## F$_{12}$NiV$_{2}$ (P$\bar{1}$), Vac$_{F}^{0}$ (site 3 of 6), 45-atom supercell
rVV10 results
net spin moment of the cell: 6.996 μB
largest spin moment on one atom: 1.674 μB

## Ag$_{4}$BaSb$_{2}$ (P4$_{2}$/mnm), (001)-oriented surface, film 11.2 angstroms in thickness
GGA-PBEsol results
surface energy: 0.72 J/m2

## AlFe$_{3}$Y$_{2}$ (P6$_{3}$/mmc), V$_{Al}^{0}$, 36-atom supercell
r²SCAN results
density of states within about 0.4 eV of the Fermi level: 0.996 states/eV per atom
spin polarisation near the Fermi level: -46.40 %
net spin moment of the cell: 35.68 μB
largest spin moment on one atom: 2.748 μB

## ordered MoSe$_{0.5}$Te$_{1.5}$ (Cm), free-standing 2D crystal, 2L
r2SCAN+rVV10 results
remark: doubtful
ionization potential: 5.33 eV

## AuBaGa$_{2}$Zn (I$\bar{4}$m2), (100)-oriented surface, film 4.6 angstroms in thickness
r²SCAN results
mean distance to the nearest neighbour: 2.753 Å
distance between the film's outermost nuclei: 2.574 Å
shortest distance between two atoms: 2.580 Å

## Ti3SiN2 (P63/mmc), Al substituting for Si, 1 in 8
r²SCAN results
lattice constant a: 2.966 Å
lattice constant c: 17.88 Å
mean distance from the doped site to its 12 nearest neighbours: 2.834 Å
change in volume per atom: 0.406 %

## KSnH (Ama2), (100) surface, 14.0 Å film
sX-LDA results
calculated smallest direct gap: 0.393 eV

## Gd2ZnO4 (C2/m), Ag substituting for Zn, 1 in 4
GGA-PBEsol results
largest spin moment on one atom: 6.846 μB

## Mo$_{2}$O$_{7}$Y$_{2}$ (I4$_{1}$/amd)
PBEsol+DMFT results
largest lasting moment of a d shell in the paramagnet: 1.640 μB
largest instantaneous moment of a d shell: 2.130 μB

## AlTi$_{2}$Zn (P4/mmm), (110)-oriented surface, film 9.9 angstroms in thickness
PET-OMat-S (machine-learned potential) results
surface energy: 1.59 J/m2

## Cd$_{4}$SSe$_{7}$Zn$_{4}$ (Pm), Hg$_{Cd}$ (site 4 of 4), 1 of 8 replaced
DD-r2SCANH results
calculated widest gap near the Fermi level: 2.087 eV
calculated gap between filled and empty levels: 2.087 eV

## Ca2IrB (R3m)
r²SCAN results
lattice constant a: 3.672 Å
lattice constant c: 23.23 Å

## Z phase (CrNTa), (100)-oriented surface, film 6.0 angstroms in thickness
GGA-PBEsol results
surface energy: 3.54 J/m2

## MoNbSi$_{2}$V (Cmmm)
r²SCAN results
calculated band gap: 0.00 eV

## CdTe$_{3}$Zn$_{2}$ (Cmc2$_{1}$), (100)-oriented surface, film 13.1 angstroms in thickness
r²SCAN results
calculated band gap: 2.17 eV

## MoSeTe$_{3}$W, V$_{W}^{0}$ in a sheet, relative to the pure elements, supercell of 36 atoms
HSE results
remark: doubtful: it includes the strain energy of another functional's geometry
formation energy: 4.30 eV